Simulation summary

Within rev-vdW-DF2, rock-salt BaSe [Fm-3m] is found to have a zone-center transverse-optic mode frequency ω_TO of 108 1/cm. Experiment gives it a zone-centre TO phonon of 100 cm⁻¹.
Within rVV10, B2 thallium monochloride is found to have a zone-center transverse-optic mode frequency ω_TO of 61.9 1/cm. Experimentally, TlCl (Pm-3m) has a zone-centre TO phonon of 63.7 cm⁻¹ (single crystal, 298 K).
zircon-type holmium(III) phosphate was studied in r²SCAN+rVV10 (remark: the highest polar mode's), where its zone-center transverse-optic mode frequency ω_TO equals 1066 1/cm.
B3 aluminum monophosphide was studied in r²SCAN+D3, where its zone-center transverse-optic mode frequency ω_TO equals 446 1/cm. Experiment gives it a zone-centre TO phonon of 54.6 meV (300 K).